With LAK on r2SCAN geometries, we obtain for an H atom (neighbours Zn at 1.82 Å (which has 4 O); nearest O at 2.52 and 2.54 Å) with the most spin in its sphere at interstitial H (charge 0; as H on metal; nearest metals Zn at 1.8 Å, Ga at 2.7 Å, Zn at 2.8 Å, Ga at 3.1 Å and Ga at 3.2 Å) in InGaZnO<sub>4</sub> (amorphous, quench rate = 3 K/ps) (remark: a learned potential made the glass; this form is never the stable one in HSE06) an integrated s spin density within the atom's PAW sphere of 0.304 electrons.